Simulation summary

Ba₃Sc₄O₉ (R3), with the lattice vectors of Sr₃Sc₄O₉ by DD-r²SCANH → calculated Eg^dir 6.080 eV
In₂Te₃ (Cmc2₁), +0.5% isotropic strain within the (001) plane by HSE06+D3 → calculated Eg^dir 1.021 eV; vs experiment: unstrained In2Te3 (F-43m): smallest direct gap = 1.14 eV (298 K)
InAlSe2 (I-42d), at 1 GPa by GLLB-SC → calculated Eg^dir 2.627 eV
ordered Sc₀.₄In₀.₄Ga₀.₂N (R3m) by DD-r²SCANH → calculated Eg^dir 2.555 eV
C16H11N3 (P-1) by DFT (r2SCAN) → calculated Eg^dir 2.060 eV
Ga₇P₃As₃Sb (Imm2) by hybrid DFT (HSE06) → calculated Eg^dir 1.376 eV
PF₃ (P6₃mc), at 4 GPa by HSE06+D3 → calculated Eg^dir 7.613 eV
Sc₂Y₂GaN₅ (R3̄m) by hybrid DFT (HSE06) → calculated Eg^dir 2.114 eV, Voigt–Reuss–Hill shear modulus 99.41 GPa, Hill-averaged Young's modulus 255.2 GPa, elastic stiffness constant C11 353.6 GPa, elastic stiffness constant C12 140.7 GPa, elastic stiffness constant C13 93.19 GPa
C₂₂H₁₂N₂O₂S (P1̄), at 4 GPa by DSH → calculated Eg^dir 1.627 eV
orpiment (As₂S₃) by GLLB-SC → calculated Eg^dir 3.314 eV; vs experiment: As2S3 (phase not stated): smallest direct gap = 2.8 eV (single crystal, absorption)
TaF₃Br (C2/m) by HSE06+D3(BJ) → calculated Eg^dir 3.018 eV, Voigt–Reuss–Hill shear modulus 9.14 GPa, Hill-averaged Young's modulus 23.60 GPa, isotropic Poisson ratio (VRH) 0.290
WMoSSe3 (Pm) by DFT (LDA) → calculated Eg^dir 1.211 eV
Rb₂Ag₂ZrSe₄ (C222) by HSEsol → calculated Eg^dir 2.926 eV, median energy of optical excitations 6.038 eV
C₄H₁₆Cl₆N₂Pt (Immm) by mBEEF → calculated Eg^dir 2.523 eV
Cu2CrSe4 (I-42m), +2% uniaxial strain along [001], other dimensions held by hybrid DFT (HSE06) → calculated Eg^dir 1.040 eV
Cd₅ZnS₂Te₄ (Cm), +1.5% isotropic strain within the (001) plane by DFT-PBEsol → calculated Eg^dir 0.469 eV
K2Ca2SbBi (P4mm) by DFT (r2SCAN) → calculated Eg^dir 1.824 eV
Rb2SrCaAsP (Pm) by DFT-PBEsol → calculated Eg^dir 1.279 eV
IrNTe (P2₁/c) by DFT (r2SCAN) (remark: doubtful: two programs disagree under PBEsol) → calculated Eg^dir 1.281 eV
SrTa₂O₆ (C2/m), (100) biaxial strain, ε∥ = +1.5%, ε⊥ = 0 by PBE0 → calculated Eg^dir 6.441 eV; vs experiment: unstrained SrTa2O6 (orthorhombic, Pnma): band gap = 4.4 eV
La2Hf2O7 (C2/m) by hybrid DFT (HSE06) → calculated Eg^dir 5.825 eV
Pb₂ZrSnO₆ (Pmm2), (001) biaxial strain, ε∥ = +2%, ε⊥ = 0 by AM05 → calculated Eg^dir 2.700 eV
HfSnO₄ (I4̄m2) by DSH → calculated Eg^dir 6.505 eV
ordered In₀.₇₅Ga₀.₂₅Te, two-dimensional structure by HSE06@PBE → calculated Eg^dir 1.986 eV